wurtzite Al$_{0.67}$Sc$_{0.33}$N(0001) capacitor with short-circuited Mo(110) electrodes, 8 cation planes thick, ordered alloy with zigzag chains of the rarer cation, bcc Mo strained to fit the film, single domain, with Y in place of all the outermost cations at its top interface, polarized toward the top interface / RPBE on r2SCAN+rVV10 geometries (remark: not checked against measurements; an interface reacted) / top-interface CBO shift from the stoichiometric-interface value: 0.26 eV
bare monoclinic HfO2(001), ordered monolayer of the carboxylic acid C7HF5O2 (R-COOH → RCOO* + H*, R = pentafluorophenyl, H* on a surface anion), 1.9 molecules per nm², 1 per cell / BEEF-vdW on rev-vdW-DF2 geometries (remark: not checked against measurements; the surface may rebuild to a lower form; the reference surface relaxed to a lower form) / monolayer formation energy per molecule from the uncoated substrate and the vapor (negative values favorable): -2.46 eV
ordered Hf$_{0.5}$Zr$_{0.5}$O$_{2}$ (Pc), Ag on the Hf site (Ag$_{\mathrm{Hf}}$), polar orthorhombic phase, Hf and Zr in alternate (001) planes, charge +1, spin 1, about C1 symmetry, nucleus: O with 2 Zr at 2.18 to 2.27 Å, 1 Hf at 2.24 Å, 1 O at 2.35 Å and 1 Ag at 2.52 Å, with the most spin / HSE06 (remark: a lower, rearranged state exists) / smallest-magnitude principal value of the ¹⁷O hyperfine tensor: 32.9 MHz / ¹⁷O A-tensor eigenvalue of intermediate magnitude: 33.9 MHz / ¹⁷O principal hyperfine coupling constant (largest in magnitude): -138 MHz / core spin-polarisation contribution to A$_{iso}$(¹⁷O): 49.1 MHz
a free-standing (-111) film of 6 cation layers cut from monoclinic (P21/c) Hf0.5Zr0.5O2, Hf and Zr in alternate planes, 2×1 cell, bare, doped with 1 Si for Hf per 88 Å² cell, dopants in the outermost cation layer / r2SCAN+rVV10 (remark: not checked against measurements) / mean change on doping in the bond vectors of cation layer 1, counted from the face near the dopants: 0.38 angstrom / mean change on doping in the bond vectors of cation layer 2, counted from the face near the dopants: 0.09 angstrom / mean change on doping in the bond vectors of cation layer 3, counted from the face near the dopants: 0.04 angstrom / mean change on doping in the bond vectors of cation layer 4, counted from the face near the dopants: 0.01 angstrom / mean change on doping in the bond vectors of cation layer 5, counted from the face near the dopants: 0.00 angstrom / mean change on doping in the bond vectors of cation layer 6, counted from the face near the dopants: 0.00 angstrom
bixbyite In$_{2}$O$_{3}$ (Ia$\bar{3}$), Zn–Al complex (Zn$_{\mathrm{In}}$–Al$_{\mathrm{In}}$), charge -1, on the In site with 6 O at 2.18 Å and the In site with 6 O at 2.13 to 2.23 Å, atom: O with 1 Al at 1.92 Å, 2 In at 2.12 to 2.19 Å and 1 Zn at 2.35 Å, 1.9 Å from the defect / PBEsol ΔSCF on r2SCAN geometries (remark: such values missed their lab check) / O 1s XPS chemical shift relative to the defect-free host: -0.80 eV
a-In-Ga-O (cation ratio In:Ga = 1:2), O atom (of a hydroxyl; neighbours In at 2.13 Å (which has 6 O), In at 2.17 Å (6 O); H at 0.980 Å; 0.98 Å from the defect) at interstitial H (charge +1; as a hydroxyl; nearest metals Ga at 2.4 Å, In at 2.5 Å, Ga at 2.6 Å, In at 2.7 Å and Ga at 2.8 Å), 1 eV broadening applied, energy calibrant: measured ZnO peak / LAK with a full core hole on r2SCAN geometries (remark: such values missed their lab check; a learned potential made the glass) / oxygen K-edge XAS onset (0.25 Mb cross-section threshold): 533.23 eV / O K-edge XAS centroid (528–548 eV): 539.10 eV / energy position of peak 1 of 2 in the O K-edge X-ray absorption near-edge structure: 536.1 eV / position of the 2nd of 2 oxygen K-edge absorption peaks: 538.8 eV
corundum (Al$_{2}$O$_{3}$), O–Y complex (O$_{\mathrm{i}}$–Y$_{\mathrm{Al}}$), charge -1, spin 1/2, about C1 symmetry, nucleus: Y with 7 O at 2.09 to 2.30 Å, part of the defect, 3.87 Å from the atom with the most spin / r2SCAN on HSE06 geometries (remark: this charge is never the stable one) / spin-up minus spin-down electron count in the atom's Voronoi cell: 0.013 electrons
aqueous cleavage of the Si-H bond of Si(OH)-H on an edge of a ten-atom cage cut from silicon and capped with H, as on a (100) face (a cluster model of silicon) by HF with H3O⁺, 3 more waters included explicitly, 1 mol dm⁻³ etchant with its components already associated, proceeds associatively, not by the lowest path found / PBE0-D3(BJ)/SMD//B3LYP-D4 (remark: this method missed its lab check) / overall free-energy barrier ΔG‡ (25 °C, largest climb from the reactants or any earlier minimum): 74.4 kJ/mol